First-principles data

optB88-vdW//r2SCAN+rVV10 predicts that the reaction [CH3S]* + MoCl5 → Cl* + [CH3S]MoCl4 at a full inhibitor layer of methanethiol (bound by MeSH → CH3S* + ½ H2; 6.2 per nm²) on clean TiN(100) (1.78 nm² cell) (remark: not checked against measurements; from a constrained structure, not a true saddle) has a saddle-point energy relative to the isolated reactants of -0.40 eV.